Computed values

| crystal | symmetry | case | method | Bader charge on Pt for defect charge state q = +5 [e] | Bader charge on Pt for defect charge state q = +4 [e] | Bader charge on Pt for defect charge state q = +3 [e] | Bader charge on Pt for defect charge state q = +1 [e] | Bader charge on Pt for defect charge state q = 0 [e] | Bader charge on Pt for defect charge state q = -2 [e] |
|---|---|---|---|---|---|---|---|---|---|
| zirconia | P4₂/nmc | Pt dopant on a Zr site (PtZr) | r²SCAN | 2.10 | 2.05 | 1.90 | 1.87 | 1.67 | 0.86 |